Simulation summary

CuAuSn (space group F-43m), (110) surface, 6.4 Å film | PET-MAD-S 1.6 (machine-learned potential) | γ_surf 0.87 J/m2
YRh2Bi2 (space group Pmmn), (010) surface, 7.1 Å film | r2SCAN | γ_surf 0.84 J/m2